First-principles data

[PBEsol + transition-state theory with r2SCAN vibrations] MoSi₂ (I4/mmm, no. 139), exactly stoichiometric (remark: the same calculation in r2SCAN missed its lab check on diffusion in compounds; may not be converged with the cell's size; a lower path may exist): local Arrhenius slope −k_B ∂ln D/∂(1/T) at 300 °C for net-transport, non-tracer D of Si along c = 3.54 eV, lg D of Si parallel to c at 100 °C, mass-transport diffusivity rather than tracer diffusivity, D in cm² s⁻¹ = -48.3, lg D of Si parallel to c at 300 °C, mass-transport diffusivity rather than tracer diffusivity, D in cm² s⁻¹ = -31.6, lg D of Si parallel to c at 400 °C, mass-transport diffusivity rather than tracer diffusivity, D in cm² s⁻¹ = -27.0